crystal & case & theory & quadrupole coupling eQVzz/h of ⁶⁹Ga [MHz] & net spin on the atom (in its Voronoi cell) [electrons] \\
\hline
GaN & complex of a N self-interstitial and Ge on the Ga site, charge +1, spin 1/2, about C1 symmetry, nucleus: Ga with 4 N at 1.90 to 1.93 Å, 1.9 Å from the atom with the most spin & r2SCAN on HSE06 geometries & 23.3 & 0.009 \\